PET-OMat-S (machine-learned potential) gives Ag<sub>5</sub>CuSn<sub>2</sub> [Pmm2] a lowest q = 0 optical phonon frequency ν<sub>opt</sub> (minus sign if imaginary) of 30.98 cm⁻¹.
DFT (PBEsol) predicts that Zr2Mo2C3Si [P63mc] (+1.5% uniaxial strain along [1-100], other dimensions held) has an average DOS within approximately ±0.4 eV of the Fermi level of 0.377 states/eV per atom, a strain energy E<sub>s</sub> of 3.549 meV per atom and a uniaxial stress σ (positive in tension) of 5.908 GPa.
DFT (PBEsol) predicts that CGe<sub>3</sub>Si<sub>3</sub> [Cm] has an average DOS within approximately ±0.4 eV of the Fermi level of 0.076 states/eV per atom.
optB88-vdW gives Ga<sub>3</sub>InS<sub>3</sub>Se [P3m1] (+0.8% (0001) biaxial strain) a volume per atom of 24.9 Å^3/atom.
PET-OMat-S (machine-learned potential) gives AsGaIn<sub>2</sub>Sb<sub>2</sub> [P3m1] a formation energy from the elements of -0.14 eV atom⁻¹.
HSE06@PBE gives a two-dimensional (2D) nanosheet of ordered In<sub>0.5</sub>Ga<sub>0.5</sub>Se an ionisation energy of 6.22 eV.
DFT-LDA gives SSeSn [P-3m1] a C<sub>33</sub> of 32.82 GPa and a C<sub>44</sub> of 12.71 GPa.
PET-OMAD-S (machine-learned potential) predicts that Ge<sub>11</sub>Si [Cm] has a formation energy from the elements of 0.00 eV atom⁻¹.
DFT-LDA predicts that MnSbS3 [C2/m] (remark: doubtful) has an effective mass of electrons of 0.74 m_0.
SCAN predicts that HfNiO<sub>3</sub> [R-3] (NSP calculation) (remark: doubtful: it includes the strain energy of another functional's geometry) has an energy with respect to the ferromagnetically initialized state of 1928 meV per Ni atom.
DFT-LDA predicts that CoCu [R-3m] has a net magnetic moment μ of 0.76 μ_B/atom.
DFT (PBE) predicts that FeO<sub>6</sub>RuSb<sub>2</sub> [C2/m] (at 5 GPa) (remark: doubtful) has a largest local spin magnetic moment μ<sub>spin</sub> of 3.151 Bohr magnetons.